Q: What does the Boltzmann equation for a metal (on r²SCAN's electron-phonon coupling, with PBEsol's spin-orbit correction) give for GaZn2Pt3 (Pmmm) (spin-orbit: if heavy)?
A: The phonon-limited electrical resistivity at 300 K (r2SCAN, including any spin-orbit correction) is 6.82 μΩ·cm, the ρ_ph(300 K) along the most conductive axis is 4.93 μΩ·cm, the electrical resistivity anisotropy ratio (max/min) is 1.72, the electron mean free path λ at 300 K (r2SCAN, with any SOC correction) is 22.8 nm, the r2SCAN Drude scattering time τ of electrons at 300 K, including any SOC correction is 16.4 fs and the electrical resistivity of a square nanowire 8 nm wide at 300 K (r2SCAN, with any SOC correction) is 13.9 μΩ·cm.

Task: estimate the Boltzmann equation in PET-MAD, on a structure that the potential relaxed and DFT didn't, with Sb's mass set to 180.9 result for PtLaSbO6 (P312) (temperature: 300, mass of: Sb, mass: 180.9).
Answer: relative coherence contribution to the lattice thermal conductivity at 300 K (BTE, machine-learned potential, mass of one element modified) 2.28 %, relative contribution of four-phonon processes to the scattering of heat-carrying modes at 300 K, from the Boltzmann transport equation with a machine-learned potential and one element's atomic mass modified 4.5 %, phonon MFP at 50% κ_L accumulation at 300 K from the MLIP-based BTE with the atomic mass of one element modified 27.8 nm, a-axis lattice thermal conductivity at 300 K (BTE, machine-learned potential, atomic mass of one element modified) 7.62 W/m·K, lattice thermal conductivity along the b axis at 300 K from the Boltzmann transport equation using a machine-learning potential with the atomic mass of one element changed 7.62 W/m·K and MLIP-based κ_ph parallel to c at 300 K from the Peierls–Boltzmann equation, with one element assigned a different atomic mass 5.05 W/m·K

Q: What does DFT (r2SCAN) give for CoFe2 (I4/mmm)?
A: The ΔH_f is -0.17 eV per atom.

Task: estimate the DFT (r2SCAN) result for NaNi4O5 (R-3m).
Answer: net spin moment 0.00 μB/atom

Task: estimate the DFT (r2SCAN) result for Rh2Te (I4/mmm).
Answer: ρ 9.99 g cm⁻³, ΔE vs. competing phases 96 meV/atom and density of states at the Fermi energy 0.46 per eV per atom

Q: What does r²SCAN, with independent particles give for W29Si40Bi8As2 (P4/mmm) (gap: HSE06, wavelength: 365, period: 100, width: 30, height: 150)?
A: The optical constant n of the film at a wavelength of 365 nm is 3.27 and the film extinction coefficient at 365 nm is 2.17.

Q: What does DFT (r2SCAN) give for the (112) surface of YTaIr2Sb2 (I-42d) (remark: may be polar)?
A: The surface energy is 1.66 J/m^2.

Task: estimate the DFT (r2SCAN) result for a (132)-oriented SnGaAgSiP4 surface (I-4) (remark: may be polar).
Answer: surface energy 0.91 J/m^2

Task: estimate the DFT (r2SCAN) result for WMgYLiN4 (I-4).
Answer: net spin moment 0.00 μB/atom

Task: estimate the DFT (r2SCAN) result for CaGeN2 (Pca21).
Answer: computed VBM–CBM gap 3.03 eV

Task: estimate the Boltzmann equation in r²SCAN+U result for mullite-type Fe4Bi2O9 (remark: without scattering by spins).
Answer: maximum-to-minimum directional phonon thermal conductivity ratio at 300 K from r²SCAN+U 1.3, smallest principal value of the r2SCAN+U lattice thermal conductivity tensor at 300 K 3.14 W/m·K and directionally averaged κ_L at 300 K (BTE, r2SCAN+U) 3.72 W/m·K

Task: estimate the r²SCAN+rVV10 result for Bi2In (P-3m1).
Answer: atomic volume 31.4 A^3/atom

Task: estimate the r²SCAN, from the optical spectrum result for MgTiON (P4/mmm).
Answer: intraband plasma frequency 4.82 eV

Task: estimate the r²SCANh result for pyrite-type ZnO2.
Answer: computed minimum direct energy gap 4.20 eV, ρ 5.64 g cm⁻³ and ΔE vs. competing phases 225 meV/atom
Experiment gives ZnO2 (Pa-3) a density of 5.5 g/cm³.

Task: estimate the r²SCANh, of the electrons alone, at long wavelengths result for GaZn2PN4 (I-4).
Answer: refractive index anisotropy (Δn) 0.011 and refraction index 2.212

Task: estimate the DFT (r2SCAN) result for a (100)-oriented Zn2AgTlAs2S6 surface (I-42m).
Answer: surface energy 0.31 J/m^2

Q: What does r²SCAN+rVV10 give for ZnCdHg2SeS3 (Cm)?
A: The bulk elastic modulus is 64 GPa.

Q: What does r²SCAN+U, at 300 K with vibrations give for Al8Fe3Mg9Si12O48 (C2)?
A: The r2SCAN+U volume at 300 K including vibrational effects is 9.57 A^3/atom.

Q: What does r²SCAN+U give for MgNi2O3 (Immm)?
A: The ρ is 5.72 g cm⁻³ and the ΔE vs. competing phases is 3 meV/atom.

Task: estimate the Boltzmann equation in the hybrid HSE06 result for VSiO3 (R-3) (temperature: 300).
Answer: average fractional linewidth Γ/ω at T = 300 K from the HSE06 phonon BTE 0.70 % and wave-like tunneling fraction of κ_L at 300 K from the Boltzmann transport equation with HSE06 1.00 %

Task: estimate the r²SCAN+U result for Cs5NiO6 (P-1).
Answer: bulk elastic modulus 28 GPa

Task: estimate the hybrid DFT (HSE06) result for Nd2SmGa5O12 (I41/acd) (remark: 4f levels left out).
Answer: computed VBM–CBM gap 4.99 eV

Task: estimate the DFT (r2SCAN) result for Sc3NCl3 (I4132).
Answer: net spin moment 0.00 μB/atom

Q: What does DFT (r2SCAN) give for BiSc2Se (P63/mmc)?
A: The minimum over directions of the r2SCAN phonon-limited resistivity ρ at 300 K is 37.06 μΩ·cm, the r2SCAN electrical resistivity anisotropy ratio (max/min) is 5.04, the resistivity due to phonon scattering at 77 K, calculated with Ziman's formula is 7.40 μΩ·cm, the phonon-limited temperature coefficient of resistivity α (r2SCAN, 300 K) is 0.365 % per K, the electron transport lifetime τ_tr at 300 K (Drude model, r2SCAN) is 9.7 fs and the unscreened plasma frequency ω_p from the r²SCAN functional is 3.17 eV.